First-principles data

Rb₅AgBi₂ (R3̄m); r2SCAN+rVV10; volume per atom: 42.3 Å^3/atom
Rb2WBr4Cl2 (C2/m); r2SCAN+U+rVV10; average Bader volume of Rb: 28.1 Å^3; average Bader volume of W: 13.8 Å^3; average Bader volume of Br: 36.1 Å^3; average Bader volume of Cl: 30.1 Å^3